With hybrid DFT (HSE06), we obtain for a vacant Si site near the boundary between HfO2 and a Si(001) substrate (1.6 Å into the Si from interface 2, the lower (001) face of Si against HfO2, at a site bonded to 4 Si) (remark: one site in one model; a charge may be bound only by the small cell) a net spin moment (charge state -1) of 1 μB, a shortest distance across the vacancy, Si-Si (charge state -1) of 2.96 Å and a largest Hirshfeld spin of one atom, on Si (charge state -1) of 0.53 μB.

With hybrid DFT (HSE06), we obtain for interstitial H near the interface of amorphous SiO2 on β-Ga2O3(-201) (1.6 Å into the amorphous SiO2 from interface 2, bonded to 1 O at charge +1, bonded to 1 Ga at charge -1) (remark: one site in one model) a net spin moment (charge state -1) of 0.00 μB, a length of the H atom's shortest bond, to Ga (charge state -1) of 1.525 Å and an intrinsic atomic orbital (IAO) charge of the H atom (charge state -1) of -0.12 e.

Calculations on an O vacancy with added H and F near the interface of Al2O3 on GaN(0001) (0.8 Å into the amorphous Al2O3 from interface 1, the Ga face, (0001), of GaN against Al2O3) with hybrid DFT (HSE06) (remark: one site in one model) yield a net spin moment (charge state +1) of 1 μB and a largest Hirshfeld spin of one atom, on Ga (charge state +1) of 0.41 μB.

Calculations on a C vacancy near the SiO2/4H-SiC interface on the polar faces (model 3) (0.7 Å into the 4H-SiC from interface 2, the C face, (000-1), of 4H-SiC against SiO2, at a site bonded to 4 Si) with hybrid DFT (HSE06) (remark: one site in one model) yield a net spin moment (charge state -2) of 0.00 μB and a shortest distance across the vacancy, Si-Si (charge state -2) of 2.40 Å.

Calculations on yttrium substituting for hafnium near the interface of amorphous HfO2 on amorphous InGaZn4O7 (0.7 Å into the amorphous HfO2 from interface 1, at a site bonded to 5 O) with hybrid DFT (HSE06) (remark: one site in one model) yield a net spin moment (charge state -1) of 0.00 μB, a length of the Y atom's shortest bond, to O (charge state -1) of 2.083 Å and an intrinsic atomic orbital (IAO) charge of the Y atom (charge state -1) of 1.15 e.

With hybrid DFT (HSE06), we obtain for S on Si's site with added H near the interface of HfO2/SiO2 on Si0.75Ge0.25(001) strained to Si (2.5 Å into the Si0.75Ge0.25 from interface 1, the upper (001) face of Si0.75Ge0.25 against SiO2) (remark: one site in one model) a net spin moment (charge state +1) of 0.00 μB.

Calculations on nitrogen substituting for oxygen near the interface of amorphous Al2O3 on amorphous InGa3Zn2O8 (1.8 Å into the amorphous Al2O3 from interface 1, at a site bonded to 2 Al + 1 Ga) with hybrid DFT (HSE06) (remark: one site in one model) yield a net spin moment (charge state 0) of 1 μB, a length of the N atom's shortest bond, to Al (charge state 0) of 1.950 Å, an intrinsic atomic orbital (IAO) charge of the N atom (charge state 0) of -0.69 e and a largest Hirshfeld spin of one atom, on N (charge state 0) of 0.75 μB.

With hybrid DFT (HSE06), we obtain for nitrogen adatom on free-standing single-layer 1T-ZrS2 (remark: the same atoms are lower as another defect; such sites, shapes and spins missed their lab check) a net spin moment (charge +1) of 0.0 μB, a distance from the N atom to its nearest neighbour, S (charge +1) of 1.75 Å, a height of the N atom above the sheet's outer atomic plane (charge +1) of 0.50 Å, a Bader charge of the N atom (charge +1) of -1.05 e, a net spin moment (charge 0) of 1 μB and a distance from the N atom to its nearest neighbour, S (charge 0) of 1.63 Å.